Computed values

formula	case	theory	remark	result
bare (101)-oriented anatase TiO2 substrate	ordered monolayer of the phosphonic acid C10H6F17O3P (R-PO(OH)2 → RPO3H* + H*, R = 1H,1H,2H,2H-perfluorodecyl, H* on a surface anion)	BEEF-vdW on rev-vdW-DF2 geometries	not checked against measurements; a small difference, which magnifies errors	energy change per molecule added on taking the packing density from 2.07 to 2.58 per nm² (negative if energy is released) -3.1 eV; energy change per molecule added on taking the packing density from 2.58 to 3.45 per nm² (negative if energy is released) -2.7 eV
amorphous Al2O3 with 7.2 OH/nm²	inhibitor layer of tris(dimethylamino)(methyl)silane (bound by SiMe(NMe2)3 + H* → SiC5H15N2* + C2H7N), 1.11 nm² cell	optB88-vdW//r2SCAN+rVV10	r2SCAN+rVV10 missed its lab check on layers' densities and losses; one patch of a glass that a learned potential made; the slab has a lower form	differential adsorption reaction energy per molecule, 0 → 0.9 molecules/nm² (negative = exothermic) -1.62 eV
clean Cu(111) single-crystal surface	ordered monolayer of the alkyne C6H10 (R-C≡CH → RCC* + ½ H2, R = butyl)	rev-vdW-DF2	not checked against measurements; a small difference, which magnifies errors	energy change per molecule added on taking the packing density from 3.64 to 4.55 per nm² (negative if energy is released) -0.7 eV; energy change per molecule added on taking the packing density from 4.55 to 5.21 per nm² (negative if energy is released) -0.9 eV
clean monoclinic HfO2(001)	ordered monolayer of the thiol C11H24S (R-SH → RS* + H*, R = undecyl, H* on a surface anion)	rev-vdW-DF2	not checked against measurements; a small difference, which magnifies errors; at one density or more, includes a rearrangement of the surface	energy change per molecule added on taking the packing density from 2.53 to 3.79 per nm² (negative if energy is released) -2.4 eV
uncoated Cu2O(111) substrate	ordered monolayer of the sulfonic acid C4H10O3S (R-SO3H → RSO3* + H*, R = butyl, H* on a surface anion)	r2SCAN+rVV10 on rev-vdW-DF2 geometries	not checked against measurements; a non-stoichiometric surface may be more stable; a small difference, which magnifies errors; at one density or more, not every molecule is bonded to the surface; at one density or more, protons moved, so the layer isn't quite the equation's product; at one density or more, includes a rearrangement of the surface	energy change per molecule added on taking the packing density from 3.23 to 4.84 per nm² (negative if energy is released) -1.0 eV
bare Ru(0001)	ordered monolayer of the sulfonic acid C8H18O3S (R-SO3H → RSO3* + ½ H2, R = octyl)	BEEF-vdW on rev-vdW-DF2 geometries	not checked against measurements; a small difference, which magnifies errors	energy change per molecule added on taking the packing density from 3.17 to 3.97 per nm² (negative if energy is released) -1.9 eV; energy change per molecule added on taking the packing density from 3.97 to 4.54 per nm² (negative if energy is released) -1.3 eV
a-MoO3 surface (4.1 OH nm⁻²) representing the native oxide of molybdenum	inhibitor layer of ethanol (bound by EtOH + OH* → C2H5O* + H2O), 1.46 nm² cell	r2SCAN+rVV10	this method missed its lab check on layers' densities and losses; one patch of a glass that a learned potential made	differential adsorption reaction energy per molecule, 0 → 0.7 molecules/nm² (negative = exothermic) -0.36 eV; differential adsorption reaction energy per molecule, 0.7 → 1.4 molecules/nm² (negative = exothermic) -0.19 eV; differential adsorption reaction energy per molecule, 1.4 → 2 molecules/nm² (negative = exothermic) -0.02 eV; differential adsorption reaction energy per molecule, 2 → 2.7 molecules/nm² (negative = exothermic) -0.01 eV; differential adsorption reaction energy per molecule, 2.7 → 3.4 molecules/nm² (negative = exothermic) 0.09 eV; differential adsorption reaction energy per molecule, 3.4 → 4.1 molecules/nm² (negative = exothermic) 0.42 eV
clean W(110) single-crystal surface	ordered monolayer of the thiol C6H6S (R-SH → RS* + ½ H2, R = phenyl)	rev-vdW-DF2	not checked against measurements; a small difference, which magnifies errors	energy change per molecule added on taking the packing density from 3.54 to 4.04 per nm² (negative if energy is released) -1.9 eV; energy change per molecule added on taking the packing density from 4.04 to 4.72 per nm² (negative if energy is released) -2.8 eV
α-quartz SiO2(0001) with 9.7 geminal silanols per nm²	ordered monolayer of the silanetriol C12H25F3O3Si (O-H* + R-Si(OH)3 → O-Si(OH)2R* + H2O, R = 12,12,12-trifluorododecyl)	BEEF-vdW on rev-vdW-DF2 geometries	not checked against measurements; the silanes aren't cross-linked; a small difference, which magnifies errors; at one density or more, includes a rearrangement of the surface	energy change per molecule added on taking the packing density from 3.25 to 4.87 per nm² (negative if energy is released) -0.1 eV
clean monoclinic ZrO2(-111)	ordered monolayer of the thiol C10H5F17S (R-SH → RS* + H*, R = 1H,1H,2H,2H-perfluorodecyl, H* on a surface anion)	rev-vdW-DF2	not checked against measurements; a small difference, which magnifies errors; at one density or more, protons moved, so the layer isn't quite the equation's product	energy change per molecule added on taking the packing density from 2.25 to 3.38 per nm² (negative if energy is released) -1.4 eV
amorphous Ta2O5 with 4.7 OH/nm²	inhibitor layer of aniline (bound by aniline + OH* → C6H6N* + H2O), 1.27 nm² cell	r2SCAN+rVV10	this method missed its lab check on layers' densities and losses; one patch of a glass that a learned potential made; the slab has a lower form	differential adsorption reaction energy per molecule, 0 → 0.8 molecules/nm² (negative = exothermic) 0.07 eV; differential adsorption reaction energy per molecule, 0.8 → 1.6 molecules/nm² (negative = exothermic) 0.09 eV; differential adsorption reaction energy per molecule, 1.6 → 2.4 molecules/nm² (negative = exothermic) 0.08 eV; differential adsorption reaction energy per molecule, 2.4 → 3.1 molecules/nm² (negative = exothermic) 0.15 eV
clean monoclinic WO3(001)	ordered monolayer of the carboxylic acid C13H10O2 (R-COOH → RCOO* + H*, R = biphenyl-4-yl, H* on a surface anion)	BEEF-vdW on rev-vdW-DF2 geometries	not checked against measurements; a small difference, which magnifies errors; at one density or more, protons moved, so the layer isn't quite the equation's product	energy change per molecule added on taking the packing density from 1.84 to 3.69 per nm² (negative if energy is released) -1.4 eV
Si(100)-(2×1) with H-Si-Si-H surface dimers (one H per dimer atom)	inhibitor layer of butanal (bound by butanal + H* → C4H9O*), 1.18 nm² cell	optB88-vdW//r2SCAN+rVV10	r2SCAN+rVV10 missed its lab check on layers' densities and losses; this layer may not form	differential adsorption reaction energy per molecule, 0 → 0.8 molecules/nm² (negative = exothermic) -1.88 eV; differential adsorption reaction energy per molecule, 0.8 → 1.7 molecules/nm² (negative = exothermic) -1.92 eV; differential adsorption reaction energy per molecule, 1.7 → 2.5 molecules/nm² (negative = exothermic) -1.96 eV; differential adsorption reaction energy per molecule, 2.5 → 3.4 molecules/nm² (negative = exothermic) -2.13 eV; differential adsorption reaction energy per molecule, 3.4 → 4.2 molecules/nm² (negative = exothermic) -1.89 eV; differential adsorption reaction energy per molecule, 4.2 → 5.1 molecules/nm² (negative = exothermic) -2.15 eV
clean (0001) facet of Co	inhibitor layer of (dimethylamino)trimethylsilane (bound by SiMe3(NMe2) → SiC5H14N* + ½ H2), 1.47 nm² cell	r2SCAN+rVV10	this method missed its lab check on layers' densities and losses	differential adsorption reaction energy per molecule, 0 → 0.7 molecules/nm² (negative = exothermic) -0.89 eV; differential adsorption reaction energy per molecule, 0.7 → 1.4 molecules/nm² (negative = exothermic) -0.64 eV; differential adsorption reaction energy per molecule, 1.4 → 2 molecules/nm² (negative = exothermic) -0.63 eV; differential adsorption reaction energy per molecule, 2 → 2.7 molecules/nm² (negative = exothermic) 0.36 eV
clean (100) surface of TiN	inhibitor layer of 1-hexyne (bound by BuCCH → C6H9* + ½ H2), 1.78 nm² cell	RPBE//r2SCAN+rVV10	r2SCAN+rVV10 missed its lab check on layers' densities and losses; its electronic state is in doubt; the full layer is unfavourable at 200 °C and 100 Pa	differential adsorption reaction energy per molecule, 5 → 5.6 molecules/nm² (negative = exothermic) 1.08 eV; differential adsorption reaction energy per molecule, 5.6 → 6.2 molecules/nm² (negative = exothermic) 2.30 eV
clean (110) facet of Mo	inhibitor layer of acetic acid (bound by AcOH → C2H3O* + O* + ½ H2), 1.54 nm² cell	optB88-vdW//r2SCAN+rVV10	r2SCAN+rVV10 missed its lab check on layers' densities and losses; the first product reacted further	differential adsorption reaction energy per molecule, 3.9 → 4.6 molecules/nm² (negative = exothermic) -1.91 eV